Relaxed structures from a DFT study of these cases:
- C on O's site with added H near the interface of amorphous HfO2 on amorphous InGaZn4O7
- C on O's site near the interface of amorphous HfO2 on amorphous InGaZn4O7

They can include metastable forms and reference structures, such as a clean host or a free molecule. Learned potentials proposed many of the starting structures, and made any amorphous part.

A periodic cell (CGa11HHf40In11O156Zn44, charge +1), relaxed in r2SCAN:
264
Lattice="11 0 0 0 11 0 0 0 26.5684" pbc="T T T"
O 4.391 8.63 0.159
O 10.955 7.127 0.555
O 2.954 6.49 0.678
In 1.478 2.522 0.844
O 6.788 8.983 0.913
O 9.728 9.509 0.867
Zn 7.352 7.126 1.115
Zn 0.174 10.788 1.053
O 6.192 5.565 1.312
Zn 5.93 1.808 1.412
O 1.299 4.481 1.486
Zn 2.864 8.376 1.465
O 1.867 9.971 1.529
O 5.189 10.997 1.52
In 8.005 10.529 1.575
O 10.881 1.576 2.024
Zn 4.447 6.036 1.964
Zn 3.345 0.076 2.137
Zn 10.19 7.95 2.17
O 7.822 1.456 2.313
O 2.648 1.874 2.467
Zn 5.55 9.166 2.502
O 5.443 3.252 2.578
O 8.937 4.14 2.664
Zn 6.964 4.386 2.67
Ga 9.326 2.373 2.76
O 8.449 7.275 2.784
O 4.266 7.815 2.884
Zn 1.508 5.192 3.221
O 3.488 5.433 3.612
O 0.147 6.522 3.646
O 7.074 9.972 3.575
Zn 1.015 1.853 3.71
In 3.762 3.229 3.711
O 10.288 9.187 3.9
O 4.032 10.6 3.986
In 9.088 5.724 4.104
Zn 5.827 0.261 4.368
O 1.752 3.533 4.443
Zn 8.228 8.685 4.415
O 9.986 1.891 4.502
O 7.131 4.921 4.596
Ga 3.67 7.066 4.597
O 2.226 8.364 4.595
Zn 10.169 10.956 4.682
Ga 0.435 7.972 4.753
O 5.059 2.08 5.009
O 1.304 0.314 5.09
Ga 2.781 10.055 5.14
Zn 6.389 3.396 5.411
O 8.309 7.225 5.675
O 5.086 7.425 5.729
Zn 1.084 4.683 5.913
O 10.088 4.982 5.858
Zn 9.597 3.089 6.07
Zn 6.562 6.181 6.061
O 8.941 10.433 6.095
O 2.424 6.088 6.238
O 6.062 10.891 6.391
Ga 1.202 1.355 6.643
O 0.118 7.942 6.564
Zn 4.698 1.342 6.737
O 7.798 2.481 6.688
O 5.415 4.549 6.833
Zn 5.42 9.028 6.76
O 3.378 9.559 6.848
Ga 7.745 0.571 6.899
O 0.461 2.989 6.927
In 9.508 6.577 7.309
Zn 10.22 9.565 7.316
O 2.883 1.181 7.404
Zn 3.751 5.272 7.442
Zn 2.074 7.636 7.473
O 0.188 0.246 7.73
O 7.665 5.597 8.004
In 6.661 3.699 8.35
O 6.407 8.43 8.421
Ga 2.711 10.493 8.421
O 5.268 2.092 8.455
O 7.841 0.382 8.714
Zn 0.655 3.884 8.722
O 10.738 5.603 8.738
O 2.624 4.133 8.803
O 3.556 6.871 8.81
O 9.517 8.417 8.801
O 1.637 9.023 8.785
Zn 3.309 2.353 9.183
Zn 5.723 0.582 9.511
Ga 0.23 0.913 9.458
Zn 4.619 8.378 9.461
In 6.723 6.506 9.631
O 4.222 10.273 9.556
In 7.845 9.464 9.681
O 2.035 0.737 9.831
O 10.668 2.584 9.799
O 5.365 4.874 10.023
In 0.191 8.98 10.221
O 7.427 3.2 10.349
Zn 8.238 1.429 10.45
In 3.327 5.483 10.392
Ga 10.245 5.972 10.436
O 10.143 10.764 10.396
O 8.417 6.199 10.904
O 5.822 7.846 10.923
O 6.815 0.09 10.98
O 4.094 2.021 10.996
Zn 5.581 3.273 11.189
O 0.362 7.205 11.211
In 3.398 10.944 11.517
Zn 8.389 4.315 11.652
O 10.395 4.59 11.679
O 8.405 9.067 11.701
Zn 10.768 2.678 11.756
O 2.322 4.467 11.889
O 1.627 9.762 11.888
O 3.557 6.761 12.199
Zn 9.495 10.665 12.247
O 9.095 1.623 12.265
Zn 2.742 2.612 12.349
Zn 1.99 7.936 12.27
Zn 6.672 10.02 12.533
Zn 8.227 7.358 12.589
O 4.713 9.637 12.59
Ga 5.02 7.781 12.664
H 6.141 1.405 12.802
O 0.969 1.836 12.96
O 5.612 3.41 13.186
Zn 0.128 5.604 13.157
O 3.526 0.875 13.496
O 6.463 6.886 13.456
C 6.311 2.101 13.631
O 8.292 4.213 13.586
Zn 2.875 5.289 13.595
Zn 1.119 10.889 13.692
O 1.359 7.016 13.841
Ga 8.242 2.33 13.875
O 9.534 6.704 13.914
O 10.224 9.973 13.866
Zn 6.481 4.972 14.03
O 2.866 3.314 14.275
O 7.11 9.542 14.324
Zn 10.75 8.167 14.412
Zn 4.107 10.194 14.541
O 10.881 4.304 14.702
O 4.493 8.146 14.732
Hf 4.538 2.167 14.864
Hf 1.066 2.7 14.945
O 2.164 9.652 14.869
O 9.324 1.546 15.17
Hf 9.228 5.267 15.433
Hf 8.726 10.323 15.355
O 3.013 5.745 15.493
Hf 2.563 7.713 15.539
O 1.023 0.851 15.573
Hf 6.468 7.809 15.58
O 7.223 5.872 15.667
O 4.675 0.568 16.071
O 5.017 3.765 16.056
O 8.461 8.335 16.115
O 8.172 3.748 16.249
O 0.625 7.931 16.206
O 7.498 0.46 16.499
O 10.235 10.009 16.596
O 1.85 3.265 16.762
Hf 1.299 10.3 16.881
O 5.314 6.56 17.037
O 5.87 9.067 17.053
Hf 8.698 2.038 17.23
Hf 3.341 4.639 17.169
O 9.791 6.049 17.196
O 2.888 8.807 17.245
Hf 6.562 4.693 17.419
Hf 10.065 8.06 17.502
Hf 5.838 0.038 17.696
O 1.928 0.713 18.087
O 10.232 3.521 18.059
O 10.148 1.036 18.281
O 7.219 2.86 18.341
O 2.946 6.259 18.339
Hf 4.448 7.906 18.258
Hf 0.888 2.323 18.512
O 4.859 4.269 18.528
O 0.282 9.439 18.663
O 7.64 5.78 18.751
O 8.708 8.684 18.923
O 7.513 0.314 18.976
O 4.746 9.863 19.012
O 5.074 1.479 19.213
O 2.297 3.827 19.183
Hf 9.523 5.093 19.207
O 0.307 6.907 19.364
Hf 9.37 10.612 19.58
O 5.633 7.407 19.865
Hf 4.165 3.229 20.115
Hf 1.825 5.687 20.112
Hf 7.194 1.986 20.328
Hf 7.647 7.714 20.335
O 8.631 3.632 20.387
Hf 1.056 8.77 20.382
O 0.619 2.006 20.515
O 2.764 7.583 20.628
O 2.383 10.32 20.558
Hf 4.34 10.974 20.579
O 10.931 4.683 20.735
O 8.978 1.127 20.849
O 8.969 6.411 20.933
O 5.883 3.414 21.113
O 10.873 10.35 21.069
O 3.317 1.674 21.2
O 3.546 4.981 21.203
O 8.346 9.524 21.294
O 6.16 0.517 21.433
Hf 10.005 2.744 21.582
Hf 4.678 7.399 21.703
Hf 1.568 0.716 21.846
O 4.69 9.459 21.928
O 10.942 7.997 22.076
O 6.697 8.005 22.188
O 1.395 5.952 22.322
Hf 10.206 5.908 22.48
O 7.846 2.539 22.67
O 5.733 5.891 22.652
Hf 6.575 10.057 22.749
Hf 9.873 9.876 22.86
O 10.828 1.163 22.951
O 1.719 3.267 22.962
Hf 6.534 4.077 22.975
O 1.643 9.729 23.009
O 10.29 3.953 23.209
Hf 2.944 4.686 23.162
O 8.268 5.501 23.438
O 3.553 7.283 23.381
Hf 1.525 7.721 23.478
O 4.618 3.487 23.633
O 8.274 10.899 23.571
O 2.358 1.004 23.785
O 8.823 8.28 23.797
Hf 7.1 7.082 24.115
O 5.719 0.593 24.234
Hf 0.535 2.479 24.494
O 10.947 6.726 24.483
O 6.038 8.891 24.526
Hf 7.755 1.526 24.661
O 10.783 9.677 24.737
Hf 4.058 1.893 24.857
Zn 9.136 4.159 24.91
O 2.451 5.686 24.88
O 7.179 3.595 24.972
Hf 1.841 10.441 25.003
O 9.541 2.107 25.115
O 5.587 6.124 25.266
O 2.143 8.424 25.297
Hf 3.903 7.178 25.491
O 2.396 2.926 25.583
Hf 9.846 8.106 25.648
O 10.982 4.114 25.75
O 3.658 0.038 25.779
O 8.191 6.996 25.918
O 0.818 0.888 26.053
Hf 5.556 10.195 26.075
O 7.28 0.412 26.323
Zn 5.903 4.413 26.269
O 5.109 2.615 26.377
Hf 1.09 5.647 26.421

A periodic cell (CGa11HHf40In11O156Zn44, charge +2, net moment 1 μB), relaxed in r2SCAN:
264
Lattice="11 0 0 0 11 0 0 0 26.5684" pbc="T T T"
O 4.406 8.617 0.113
O 10.955 7.117 0.549
O 2.971 6.463 0.644
In 1.491 2.514 0.861
O 6.779 8.966 0.908
O 9.722 9.491 0.884
Zn 7.34 7.104 1.108
Zn 0.147 10.795 1.05
O 6.181 5.542 1.306
O 1.893 9.981 1.348
Zn 2.873 8.366 1.424
Zn 5.889 1.798 1.45
O 1.3 4.477 1.482
O 5.18 10.976 1.518
In 7.988 10.509 1.583
O 10.863 1.567 2.022
Zn 4.424 5.979 1.965
Zn 3.33 0.045 2.146
Zn 10.163 7.908 2.186
O 7.79 1.44 2.292
O 2.626 1.836 2.488
Zn 5.541 9.134 2.494
O 5.375 3.252 2.585
O 8.9 4.111 2.656
Zn 6.924 4.35 2.686
Ga 9.296 2.347 2.764
O 8.418 7.231 2.782
O 4.238 7.791 2.843
Zn 1.462 5.158 3.24
O 3.444 5.41 3.613
O 7.049 9.938 3.58
Zn 0.975 1.81 3.727
O 0.098 6.486 3.657
In 3.724 3.194 3.758
O 10.245 9.148 3.926
O 3.977 10.538 4.001
In 9.046 5.672 4.116
Zn 5.776 0.196 4.391
O 1.708 3.501 4.446
Zn 8.186 8.627 4.416
O 9.938 1.846 4.505
O 7.097 4.833 4.62
Ga 3.632 7.052 4.558
O 2.18 8.323 4.563
Zn 10.101 10.913 4.724
Ga 0.393 7.928 4.781
O 5.018 2.018 5.04
O 1.262 0.268 5.093
Ga 2.727 10 5.172
Zn 6.361 3.317 5.457
O 8.26 7.16 5.669
O 5.042 7.351 5.697
Zn 1.025 4.636 5.93
O 10.033 4.911 5.867
Zn 9.543 3.014 6.101
Zn 6.516 6.102 6.07
O 8.89 10.395 6.149
O 2.335 6.042 6.293
O 5.988 10.794 6.394
O 0.076 7.905 6.589
Ga 1.18 1.292 6.657
Zn 5.353 8.939 6.745
Zn 4.665 1.26 6.781
O 7.754 2.366 6.758
O 0.429 2.925 6.932
O 5.369 4.471 6.872
O 3.266 9.445 6.892
Ga 7.651 0.453 6.984
In 9.46 6.521 7.312
O 2.849 1.086 7.427
Zn 3.702 5.232 7.423
Zn 10.152 9.512 7.364
Zn 1.981 7.596 7.556
O 0.178 0.176 7.744
O 7.65 5.461 7.986
In 6.614 3.58 8.386
O 6.339 8.283 8.358
O 5.238 1.972 8.514
Ga 2.642 10.396 8.477
Zn 0.657 3.848 8.705
O 10.704 5.546 8.736
O 7.64 0.195 8.808
O 2.62 4.081 8.841
O 3.545 6.822 8.821
O 9.378 8.334 8.772
O 1.518 8.966 8.93
Zn 3.314 2.298 9.199
Zn 4.614 8.316 9.424
Ga 0.238 0.862 9.461
In 6.71 6.398 9.581
O 4.201 10.202 9.605
Zn 5.73 0.531 9.703
O 10.704 2.549 9.806
In 7.663 9.288 9.83
O 2.036 0.705 9.861
O 5.379 4.808 10.087
In 10.904 8.884 10.288
O 7.403 3.011 10.365
In 3.33 5.439 10.397
Ga 10.217 5.89 10.439
O 10.065 10.822 10.383
Zn 8.304 1.266 10.468
O 8.373 6.064 10.904
O 6.04 7.929 10.868
O 4.086 1.999 11.034
O 6.878 0.006 11.232
O 0.392 7.087 11.2
Zn 5.598 3.234 11.327
Zn 8.41 4.17 11.547
O 8.851 8.803 11.537
In 3.32 10.91 11.518
Zn 10.856 2.611 11.742
O 10.37 4.503 11.692
O 2.343 4.471 11.949
O 1.545 9.784 11.972
O 3.609 6.865 12.072
Zn 1.985 7.937 12.188
O 9.214 1.534 12.336
Zn 9.356 10.541 12.251
Zn 2.772 2.613 12.404
Ga 5.1 7.873 12.512
Zn 8.134 7.314 12.575
O 4.677 9.66 12.622
O 1.029 1.801 13.009
Zn 0.132 5.602 13.104
Zn 6.332 10.733 13.086
O 5.626 3.518 13.269
O 3.79 0.901 13.468
H 7.173 3.758 13.495
O 8.171 3.921 13.513
O 6.309 6.857 13.486
Zn 2.848 5.293 13.594
Zn 1.04 10.838 13.699
O 1.396 7.007 13.81
O 9.483 6.651 13.873
O 10.169 9.924 13.924
Ga 8.597 2.104 14.006
O 7.213 9.358 14.232
O 2.898 3.229 14.373
Zn 5.78 5.133 14.399
Zn 10.749 8.074 14.379
C 6.977 1.146 14.634
O 10.842 4.318 14.633
Zn 4.003 10.229 14.605
Hf 4.702 2.227 14.715
O 4.48 8.268 14.892
O 2.12 9.633 14.872
Hf 0.99 2.661 15.004
O 9.773 1.827 15.424
Hf 9.188 5.252 15.416
O 3.142 5.779 15.422
Hf 8.761 10.144 15.379
Hf 2.56 7.735 15.535
O 1.179 0.809 15.586
O 7.206 5.888 15.632
Hf 6.46 7.84 15.554
O 7.309 0.677 15.943
O 5.091 3.929 15.956
O 4.632 0.764 16.139
O 8.501 8.279 16.13
O 0.61 7.87 16.184
O 8.142 3.755 16.269
O 10.243 9.981 16.662
O 1.767 3.352 16.785
O 5.948 9.182 17.024
Hf 1.329 10.345 16.954
Hf 3.333 4.671 17.138
O 5.366 6.629 17.061
O 9.768 5.987 17.165
Hf 8.837 2.126 17.349
O 2.866 8.863 17.259
Hf 6.61 4.771 17.451
Hf 5.805 0.137 17.647
Hf 10.15 7.979 17.556
O 2.05 0.75 18.135
O 10.355 1.004 18.241
O 10.197 3.494 18.176
Hf 4.468 7.984 18.221
O 2.943 6.302 18.259
O 7.306 3.02 18.415
O 7.736 0.464 18.458
Hf 0.96 2.334 18.536
O 4.86 4.262 18.454
O 0.338 9.407 18.71
O 7.658 5.915 18.787
O 8.734 8.726 18.881
O 4.733 9.974 18.941
O 5.195 1.546 19.216
O 2.325 3.883 19.18
O 0.222 6.826 19.243
Hf 9.538 5.164 19.251
Hf 9.446 10.618 19.508
O 5.619 7.502 19.836
Hf 4.177 3.298 20.106
Hf 1.808 5.718 20.099
Hf 7.196 2.114 20.328
Hf 7.668 7.748 20.292
O 0.666 2.062 20.532
O 8.617 3.767 20.496
Hf 1.124 8.867 20.453
Hf 4.388 0.034 20.565
O 2.765 7.605 20.59
O 2.425 10.385 20.601
O 8.987 1.218 20.655
O 10.959 4.708 20.743
O 9 6.481 20.949
O 5.886 3.493 21.111
O 10.892 10.428 21.057
O 3.373 1.729 21.18
O 3.551 5.016 21.181
O 8.385 9.582 21.229
O 6.263 0.506 21.314
Hf 10.023 2.781 21.57
Hf 4.706 7.438 21.693
Hf 1.598 0.793 21.879
O 4.721 9.511 21.894
O 10.978 8.02 22.047
O 6.728 8.045 22.15
O 1.41 5.967 22.303
Hf 10.201 5.935 22.509
O 7.825 2.535 22.628
O 5.763 5.931 22.614
Hf 6.624 10.087 22.709
O 10.825 1.196 22.933
O 1.73 3.236 22.939
Hf 9.925 9.89 22.861
Hf 6.563 4.117 22.987
O 1.613 9.742 23.009
Hf 2.936 4.679 23.141
O 10.299 3.972 23.204
O 8.275 5.513 23.442
O 3.573 7.324 23.362
Hf 1.541 7.724 23.483
O 8.316 10.92 23.534
O 4.63 3.523 23.628
O 2.367 1.002 23.807
O 8.861 8.287 23.763
Hf 7.12 7.119 24.098
O 5.747 0.621 24.17
Hf 0.535 2.481 24.51
O 10.949 6.739 24.464
O 6.08 8.921 24.489
Hf 7.754 1.518 24.656
O 2.44 5.699 24.836
O 10.785 9.703 24.759
Hf 4.078 1.912 24.853
Zn 9.149 4.157 24.919
O 7.202 3.595 24.959
O 9.546 2.111 25.101
Hf 1.861 10.441 25.051
O 5.613 6.119 25.23
O 2.148 8.415 25.296
Hf 3.92 7.155 25.47
O 2.413 2.938 25.589
O 10.99 4.122 25.737
Hf 9.856 8.12 25.657
O 3.699 0.05 25.753
O 8.19 7.031 25.904
O 0.82 0.909 26.051
Hf 5.574 10.186 26.061
O 7.305 0.37 26.288
Zn 5.927 4.408 26.263
O 5.151 2.598 26.367
Hf 1.105 5.645 26.422

A periodic cell (CGa11HHf40In11O156Zn44, charge +2, net moment 1 μB), relaxed in r2SCAN:
264
Lattice="11 0 0 0 11 0 0 0 26.5684" pbc="T T T"
O 4.399 8.647 0.141
O 10.972 7.121 0.534
O 2.981 6.484 0.649
In 1.5 2.502 0.857
O 6.801 8.97 0.893
O 9.742 9.493 0.863
Zn 0.193 10.772 1.042
Zn 7.355 7.108 1.089
O 6.208 5.543 1.31
Zn 5.939 1.804 1.413
Zn 2.877 8.363 1.448
O 1.325 4.468 1.475
O 1.878 9.955 1.538
O 5.21 10.989 1.509
In 8.012 10.514 1.558
Zn 4.447 5.988 1.939
O 10.891 1.552 2.025
Zn 3.368 0.05 2.13
Zn 10.19 7.913 2.158
O 7.819 1.427 2.312
O 2.661 1.836 2.473
Zn 5.56 9.147 2.477
O 5.436 3.233 2.588
O 8.939 4.097 2.649
Zn 6.965 4.354 2.675
Ga 9.329 2.333 2.761
O 8.453 7.217 2.767
O 4.287 7.78 2.851
Zn 1.508 5.141 3.23
O 3.486 5.392 3.598
O 0.138 6.466 3.638
O 7.091 9.928 3.577
Zn 1.018 1.78 3.711
In 3.767 3.183 3.729
O 10.272 9.13 3.92
O 4.055 10.533 3.972
In 9.097 5.658 4.095
Zn 5.845 0.201 4.386
O 1.748 3.47 4.439
Zn 8.207 8.581 4.367
O 9.961 1.82 4.506
Ga 3.697 7.032 4.545
O 7.152 4.829 4.621
O 2.233 8.297 4.578
Ga 0.44 7.912 4.743
Zn 10.112 10.891 4.702
O 5.073 2.006 5.018
O 1.301 0.248 5.082
Ga 2.782 9.998 5.111
Zn 6.402 3.312 5.429
O 8.311 7.152 5.662
O 5.092 7.335 5.704
Zn 1.063 4.589 5.917
O 10.072 4.886 5.853
Zn 9.576 2.994 6.089
Zn 6.565 6.092 6.08
O 8.961 10.386 6.195
O 2.392 5.979 6.259
O 6.067 10.818 6.428
Ga 1.203 1.28 6.638
O 0.127 7.847 6.553
Zn 5.405 8.95 6.713
Zn 4.708 1.285 6.755
O 7.803 2.358 6.785
O 3.397 9.513 6.812
O 0.44 2.899 6.936
O 5.41 4.435 6.855
Ga 7.732 0.462 7.002
In 9.505 6.474 7.283
Zn 10.282 9.468 7.308
O 2.886 1.124 7.393
Zn 3.735 5.159 7.424
Zn 2.044 7.48 7.492
O 0.231 0.144 7.746
O 7.651 5.5 7.987
O 6.387 8.277 8.344
In 6.649 3.582 8.377
Ga 2.723 10.407 8.379
O 5.258 1.973 8.518
Zn 0.647 3.839 8.716
O 10.735 5.554 8.739
O 2.61 4.047 8.8
O 3.593 6.725 8.811
O 9.601 8.3 8.802
O 1.701 8.896 8.782
O 7.717 0.166 8.868
Zn 3.299 2.271 9.159
Zn 4.589 8.272 9.407
Zn 5.773 0.358 9.456
Ga 0.238 0.852 9.46
O 4.237 10.174 9.53
In 6.624 6.309 9.612
In 7.866 9.155 9.583
O 2.035 0.602 9.798
O 10.707 2.524 9.803
O 5.365 4.659 10.13
In 0.273 8.963 10.227
O 7.516 3.18 10.323
In 3.356 5.329 10.407
Ga 10.188 5.979 10.409
O 10.148 10.702 10.403
Zn 8.201 1.374 10.538
O 5.839 7.755 10.844
O 8.367 6.279 10.881
O 3.868 2.049 11.057
Zn 5.696 2.731 11.182
O 6.443 0.69 11.256
O 0.287 7.199 11.253
In 3.396 10.951 11.474
Zn 10.736 2.708 11.736
Zn 8.278 4.386 11.673
O 10.277 4.592 11.661
O 8.143 9.214 11.655
O 2.147 4.51 11.896
O 1.64 9.753 11.91
O 3.549 6.703 12.142
Zn 2.025 7.916 12.249
Zn 9.44 10.648 12.221
O 9.118 1.625 12.325
Zn 2.569 2.666 12.338
O 4.679 9.534 12.459
Zn 6.55 10.209 12.5
Zn 8.114 7.422 12.585
Ga 5.037 7.695 12.554
O 0.9 1.817 12.989
Zn 0.064 5.678 13.079
O 5.738 2.865 13.268
O 6.377 6.804 13.477
O 3.682 0.769 13.559
O 8.141 4.273 13.601
Zn 2.753 5.308 13.576
Zn 1.042 10.87 13.708
O 1.368 7.027 13.814
O 10.152 9.972 13.845
C 6.581 1.949 13.888
O 9.474 6.809 13.88
H 6.133 0.947 14.008
Ga 8.465 2.434 13.972
O 2.756 3.255 14.279
Zn 6.33 4.869 14.292
O 7.087 9.506 14.259
Zn 3.945 10.024 14.348
Zn 10.801 8.184 14.401
O 10.849 4.447 14.648
O 4.421 8.162 14.744
Hf 4.394 2.218 14.856
O 2.037 9.565 14.857
Hf 0.832 2.684 14.984
O 9.711 1.931 15.253
Hf 9.214 5.386 15.435
O 2.995 5.737 15.435
Hf 8.705 10.171 15.382
Hf 6.392 7.847 15.542
O 1.181 0.839 15.555
Hf 2.499 7.678 15.603
O 7.243 5.985 15.728
O 5.125 3.985 15.757
O 8.169 3.831 16.249
O 0.577 7.726 16.207
O 8.423 8.346 16.165
O 7.617 0.564 16.348
O 4.679 0.949 16.316
O 10.329 9.941 16.521
O 1.751 3.332 16.73
Hf 1.343 10.383 16.944
O 5.284 6.663 17.029
O 5.839 9.197 16.972
Hf 3.27 4.703 17.135
Hf 8.746 2.121 17.272
O 9.733 6.06 17.261
O 2.853 8.9 17.256
Hf 6.582 4.785 17.419
Hf 10.126 8.061 17.564
Hf 5.905 0.157 17.671
O 1.988 0.807 18.121
O 10.198 3.538 18.129
O 10.236 1.035 18.209
O 2.888 6.33 18.229
Hf 4.458 8.038 18.232
O 7.27 3.003 18.364
O 4.824 4.22 18.359
Hf 0.902 2.388 18.523
O 0.295 9.512 18.681
O 7.582 5.876 18.8
O 7.621 0.489 18.856
O 8.703 8.777 18.897
O 4.805 9.979 18.976
O 2.3 3.907 19.143
O 5.168 1.559 19.249
Hf 9.467 5.135 19.239
O 0.312 7.009 19.33
Hf 9.415 10.673 19.568
O 5.619 7.503 19.832
Hf 4.179 3.284 20.068
Hf 1.81 5.752 20.087
Hf 7.202 2.065 20.341
Hf 7.648 7.777 20.301
Hf 1.087 8.839 20.4
O 0.643 2.075 20.52
O 8.611 3.721 20.461
O 2.417 10.384 20.548
Hf 4.376 0.047 20.569
O 2.789 7.634 20.564
O 10.938 4.754 20.708
O 9.009 1.205 20.808
O 8.991 6.496 20.91
O 5.878 3.506 21.082
O 3.547 5.035 21.146
O 10.898 10.421 21.071
O 3.337 1.751 21.159
O 8.367 9.588 21.27
O 6.208 0.551 21.407
Hf 10.03 2.795 21.585
Hf 4.687 7.459 21.682
Hf 1.592 0.775 21.84
O 4.707 9.518 21.906
O 10.955 8.05 22.062
O 6.712 8.048 22.157
O 1.407 6.007 22.283
Hf 10.202 5.964 22.475
O 5.719 5.942 22.632
O 7.811 2.558 22.653
Hf 6.596 10.095 22.738
O 10.848 1.218 22.941
Hf 9.887 9.914 22.853
O 1.734 3.315 22.967
Hf 6.544 4.129 22.961
O 1.667 9.761 22.984
Hf 2.965 4.738 23.122
O 10.296 4.008 23.2
O 8.26 5.542 23.393
O 3.552 7.324 23.353
Hf 1.525 7.756 23.476
O 4.627 3.531 23.623
O 8.293 10.938 23.561
O 2.387 1.039 23.767
O 8.829 8.315 23.781
Hf 7.106 7.118 24.097
O 5.73 0.618 24.214
Hf 0.549 2.515 24.499
O 10.944 6.749 24.451
O 6.04 8.915 24.502
Hf 7.755 1.558 24.656
O 10.807 9.686 24.718
Hf 4.074 1.931 24.849
O 2.453 5.717 24.846
Zn 9.147 4.191 24.904
O 7.204 3.638 24.954
Hf 1.864 10.47 24.982
O 9.549 2.135 25.092
O 5.602 6.147 25.252
O 2.159 8.455 25.288
Hf 3.916 7.198 25.468
O 2.409 2.941 25.599
Hf 9.858 8.118 25.637
O 10.986 4.139 25.736
O 3.672 0.069 25.769
O 8.206 7.001 25.892
O 0.828 0.896 26.042
Hf 5.564 10.213 26.06
O 7.297 0.412 26.304
Zn 5.928 4.43 26.253
O 5.152 2.623 26.363
Hf 1.118 5.642 26.419
